Calculated properties

Ta8Ti(100) [I4/mmm], 14.7 Å thick film; DFT-HSE06; electronic density of states near the Fermi level (within about 0.2 eV) 0.915 states/eV per atom
Mo7V5(100) [C2/m], 19.4 Å thick film; HSE12s; electronic density of states near the Fermi level (within about 0.2 eV) 0.601 states/eV per atom
AlGa2Sr2(010) [C2/m], 6.9 Å thick film; WC; electronic density of states near the Fermi level (within about 0.2 eV) 0.536 states/eV per atom
Ni2TeY2 [P-6m2]; HSE03; electronic density of states near the Fermi level (within about 0.2 eV) 0.841 states/eV per atom
Sc2ZnAl [P4/mmm], (110) surface, 9.3 Å film; DFT-r2SCAN; electronic density of states near the Fermi level (within about 0.2 eV) 0.810 states/eV per atom
MoCoNi2Si5 [Imm2], (010) surface, 5.7 Å film; DFT-r2SCAN; electronic density of states near the Fermi level (within about 0.2 eV) 0.371 states/eV per atom
Cr2Mn3V4(0001) [P-3m1], 14.9 Å thick film; WC; electronic density of states near the Fermi level (within about 0.2 eV) 0.851 states/eV per atom
Ag8Ge [I4/mmm]; DFT-HSE06; electronic density of states near the Fermi level (within about 0.2 eV) 0.211 states/eV per atom
GdRuSi(100) [P4/nmm], 4.2 Å thick film; r2SCAN+SOC; electronic density of states near the Fermi level (within about 0.2 eV) 0.911 states/eV per atom; highest spin magnetic moment among all atomic sites 6.874 μB; magnitude of the largest atomic orbital magnetic moment 0.006 μB
C2NTe3Y6(010) [C2/m], 5.6 Å thick film; DFT (LDA); electronic density of states near the Fermi level (within about 0.2 eV) 0.594 states/eV per atom
Sc3Y2(110) [I4/mmm], 9.5 Å thick film; AM05; electronic density of states near the Fermi level (within about 0.2 eV) 2.146 states/eV per atom
Cu3MgZn2(10-10) [P63/mmc], 3.6 Å thick film; DFT-PBEsol (remark: doubtful); electronic density of states near the Fermi level (within about 0.2 eV) 0.316 states/eV per atom
rock salt yttrium monosulfide(001), 10.9 Å thick film; DFT-PBEsol; electronic density of states near the Fermi level (within about 0.2 eV) 0.488 states/eV per atom
RuGeSi [P4/nmm], (001) surface, 16.1 Å film; r2SCAN+SOC; electronic density of states near the Fermi level (within about 0.2 eV) 0.377 states/eV per atom
MoCo2Al [Fm-3m], (110) surface, 6.2 Å film; DFT-r2SCAN; electronic density of states near the Fermi level (within about 0.2 eV) 0.814 states/eV per atom; spin polarization near the Fermi level 5.16 %; highest spin magnetic moment among all atomic sites 1.385 μB
Au5GaSc6(010) [Cmmm], 14.3 Å thick film; DFT-HSE06 (remark: doubtful); electronic density of states near the Fermi level (within about 0.2 eV) 0.399 states/eV per atom
AuW(110) [Pm-3m], 13.6 Å thick film; DFT-r2SCAN; electronic density of states near the Fermi level (within about 0.2 eV) 0.982 states/eV per atom
Co3SiTi2(10-10) [P63/mmc], 12.4 Å thick film; DFT-HSE06; electronic density of states near the Fermi level (within about 0.2 eV) 0.546 states/eV per atom
AsSr(11-20) [P-6m2], 14.4 Å thick film; DFT (LDA) (remark: doubtful); electronic density of states near the Fermi level (within about 0.2 eV) 0.258 states/eV per atom
Ti2MoSb [P4/mmm], (110) surface, 12.0 Å film; r2SCAN+SOC; electronic density of states near the Fermi level (within about 0.2 eV) 0.818 states/eV per atom
CaIn2Pd(001) [Cmcm], 11.6 Å thick film; HSE03; electronic density of states near the Fermi level (within about 0.2 eV) 0.480 states/eV per atom
Co2MoRh(11-20) [P3m1], 8.0 Å thick film; DFT (LDA); electronic density of states near the Fermi level (within about 0.2 eV) 1.426 states/eV per atom; spin polarization near the Fermi level -28.13 %; highest spin magnetic moment among all atomic sites 1.866 μB
AgBaPdZn [R3m]; OFR2; electronic density of states near the Fermi level (within about 0.2 eV) 0.397 states/eV per atom; average electron speed at the Fermi level 5.714 10⁵ m/s
Cu3Ni2Pt(0001) [R-3m], 12.5 Å thick film; r2SCAN+rVV10; electronic density of states near the Fermi level (within about 0.2 eV) 0.613 states/eV per atom; highest spin magnetic moment among all atomic sites 0.751 μB